Computed values

rhombohedral tungsten(IV) selenide [R3m], using the WS2 cell parameters / PBE0@PBE / calculated Eg^dir 2.775 eV [experiment: unstrained WSe2 (2H, P63/mmc): smallest direct gap 1.78 eV (single crystal, 117 K, A exciton series limit, n = 2 to 5, thickness above 200 nm, exciton absorption series)]
tetragonal Nb2Se5 [I4/mmm] / SevenNet-l3i5 (machine-learned potential) / formation energy from the elements -0.3 eV/atom
orthorhombic ordered Hf0.5Ti0.5O2 [Pnc2], +2.4% biaxial strain parallel to (001) / LAK (remark: doubtful) / CBM effective mass 2.12 m₀
tetragonal Ti3SnPb2O9 [P4/mmm] / PW91 / direction-averaged hole mass mh (harmonic mean) 0.434 m₀